Simulation summary

Q: What does HSE06 give for Na3I2Br (space group P-6m2)?
A: The calculated bandgap energy is 4.27 eV.

Q: What does PBE give for a sheet of Bi2Sb2SeSTe4?
A: The electron affinity χ is 4.45 eV.

Task: estimate the PBE result for the (110) surface of beta-LiPb (7.4 Å film).
Answer: work function 3.86 eV

Q: What does HSE06@PBE give for a slab cut parallel to the (11-20) plane of ordered Mg0.2Zn0.8S (about 8 Å thick (on the ordered crystal's own axes))?
A: The calculated bandgap energy is 3.74 eV.

Task: estimate the PBE result for ordered PbTe0.5S0.5 (space group P4/mmm).
Answer: average volume per atom 31.5 Å³ per atom

Task: estimate the PBE result for In2GaAlS6 (space group R3).
Answer: formation energy -0.65 eV atom⁻¹

Task: estimate the PBEsol result for the (010) surface of AlTaO4 (space group Pbcn) (11.3 Å film).
Answer: surface formation energy 1.35 J m-2

Task: estimate the SevenNet-0 (machine-learned potential) result for the (100) surface of LaIrSi3 (space group I4mm) (6.4 Å film).
Answer: surface formation energy 1.06 J m-2